Computed values

monoclinic In$_{3}$ScLa$_{2}$Te$_{6}$ (Cm)
functional: DFT-PBEsol
transverse speed of sound in a polycrystal: 1.566 km/s
elastic Debye temperature: 161.4 K

monoclinic Zn$_{3}$Hg$_{3}$Se$_{2}$S$_{2}$Te$_{2}$ (Cm)
functional: PET-OMat-S (machine-learned potential)
transverse speed of sound in a polycrystal: 1.694 km/s
elastic Debye temperature: 186.6 K

monoclinic ordered Sn$_{0.5}$Ge$_{2.5}$N$_{4}$ (Pm)
functional: DFT-PBEsol
transverse speed of sound in a polycrystal: 3.463 km/s
elastic Debye temperature: 489.8 K

Ba2SiGeO6 (P21)
functional: rigid-ion Morse (force field)
transverse speed of sound in a polycrystal: 2.025 km/s
elastic Debye temperature: 260.9 K

orthorhombic ScSbO$_{4}$ (Cmmm)
functional: DFT (LDA)
transverse speed of sound in a polycrystal: 4.211 km/s
elastic Debye temperature: 620.7 K

monoclinic InNaK$_{2}$I$_{4}$ (P2/m)
functional: DFT-PBEsol
transverse speed of sound in a polycrystal: 1.320 km/s
elastic Debye temperature: 128.5 K

FeNiPt8 (P2/m)
functional: EAM (force field)
transverse speed of sound in a polycrystal: 1.824 km/s
elastic Debye temperature: 253.3 K

Zn2SnTe3Se (Cm)
functional: DFT-PBEsol
transverse speed of sound in a polycrystal: 1.833 km/s
elastic Debye temperature: 196.8 K